Calculated properties

When the etch step (*O)2SiF2 + NH3(g) → (*O)SiF2(NH2) + *OH (NH3 breaking the Si-O back bond; once the site has reacted with 1 HF) on amorphous SiO2 with a surface OH density of 4.1 nm⁻² (central Si with r(Si–F) = 1.57, 1.58 Å and r(Si–O) = 1.59, 1.61 Å before reaction, scissile bond 1.59 Å, A_cell = 1.45 nm²) is calculated with HSE06-D3(BJ)//r2SCAN+rVV10 (remark: one patch of a glass that a learned potential made; one site of one small amorphous model; the surface is metastable, as it has a lower form), the theoretical pre-reaction bandgap of the thin slab with surface states is 7.41 eV, the slab HOMO energy vs. vacuum before the reaction step is -8.98 eV and the slab LUMO energy vs. vacuum before the reaction step is -1.57 eV.

When the etch step (*Si)SiCl3 + HCl(g) → *SiH + SiCl4(g) (HCl breaking the last Si-Si back bond; once the site has reacted with 2 HCl) on H-Si(110) surface with each top Si atom singly terminated (lateral cell size: 1.25 nm²) is calculated with r2SCAN+rVV10 (remark: its k-points omit Γ, so the gap may be too wide; may include the relief of strain in an etched pit), the theoretical electronic band gap of the thin slab model at the end of the step, including surface states, with any evolved gas removed is 2.12 eV.

When the reaction N-SiH2I* + H → N-SiH2* + HI (ligand's removal by a hydrogen atom; following N-H* + SiH2I2 → N-SiH2I* + HI; the grafted Si is bonded to one NH of the surface) on β-Si3N4(0001) with 6.0 NH2 and 6.0 NH per nm² (1.50 nm² cell) is calculated with r2SCAN+rVV10, the theoretical pre-reaction bandgap of the thin slab with surface states included is 3.85 eV and the theoretical gap between the highest occupied and lowest unoccupied levels of the reacted thin slab (surface states included, any gaseous product removed) is 2.16 eV.